First-principles data

compound & system & functional & remark & absolute difference in E$_{vac}$ between the top and bottom surfaces [eV] \\
\hline
free-standing (110) slab of polar orthorhombic (Pca21) Hf$_{0.5}$Zr$_{0.5}$O$_{2}$ with 8 cation layers & [001] polar axis, Hf and Zr on alternating atomic planes, H$_{2}$O adsorbed on both surfaces at 3 per 37 Å² each & LDA on r²SCAN+rVV10 geometries & not checked against measurements; sensitive to the arrangement of H & 0.01 \\